Simulation summary

amorphous phase of InGaZnO4 (3 K/ps quench), O atom (neighbours Ga at 1.90 Å (which has 4 O), Ga at 2.03 Å (5 O), In at 2.11 Å (4 O)), quenched, defect-free, sample ID 1, 1 eV broadening applied, energy calibrant: measured ZnO peak by r2SCAN with half a core hole (remark: such values missed their lab check; a learned potential made the glass) => O K-edge absorption onset at a cross section of 0.25 Mb 531.73 eV, intensity-weighted mean energy of the O K-edge absorption (528–548 eV) 538.65 eV, energy of the 1st of 3 peaks in the oxygen K-edge X-ray absorption spectrum 534.5 eV, E_peak (O K-edge XAS, 2nd of 3 peaks) 537.5 eV, energy position of peak 3 of 3 in the O K-edge absorption spectrum 539.4 eV